Computed values

transition-state theory on optB88-vdW//r2SCAN+rVV10 gives tricarbonyl(trimethylenemethane)ruthenium adsorbed on a full inhibitor layer of 2,2,6,6-tetramethyl-3,5-heptanedione (enol) (bound by Hthd + OH* → C11H19O2* + H2O; 1.4 per nm²), less one molecule per cell, on amorphous SiO2 surface with an OH density of 4.1 nm⁻² (1.45 nm² surface unit cell, gas-phase pressure of 10 Pa) (remark: not checked against measurements; one patch of a glass that a learned potential made; the slab has a lower form; with estimated vibrations) a log10 θeq of the intact molecule at 250 °C, neglecting reactions of -4.5.
transition-state theory on rev-vdW-DF2//r2SCAN+rVV10 gives (ethylcyclopentadienyl)(pyrrolyl)ruthenium adsorbed on a full inhibitor layer of butanethiol (bound by BuSH → C4H9S* + ½ H2; 5.7 per nm²), less one molecule per cell, on clean Ru(0001) surface (1.57 nm² surface unit cell, gas-phase pressure of 10 Pa) (remark: not checked against measurements; with estimated vibrations) a log10 θeq of the intact molecule at 250 °C, neglecting reactions of -9.4.
transition-state theory on rev-vdW-DF2//r2SCAN+rVV10 gives tetrakis(ethylmethylamido)hafnium adsorbed on a full inhibitor layer of butylphosphonic acid (bound by BuPO3H2 → PC4H10O3* + ½ H2; 5.4 per nm²), less one molecule per cell, on clean W(110) surface (1.48 nm² surface unit cell, gas-phase pressure of 10 Pa) (remark: not checked against measurements; the reference layer relaxed to a lower form; with estimated vibrations) a log10 θeq of the intact molecule at 250 °C, neglecting reactions of -11.6.
transition-state theory on optB88-vdW//r2SCAN+rVV10 gives HfCl4 adsorbed on a full inhibitor layer of trichloro(propyl)silane (bound by Si(nPr)Cl3 + H* → SiC3H7Cl2* + HCl; 2.6 per nm²), less one molecule per cell, on non-crystalline Si3N4 with 4.3 surface NH2 and 4.3 surface NH per square nanometer (1.16 nm² surface unit cell, gas-phase pressure of 10 Pa) (remark: not checked against measurements; one patch of a glass that a learned potential made; the slab has a lower form; with estimated vibrations) a log10 θeq of the intact molecule at 250 °C, neglecting reactions of -8.4.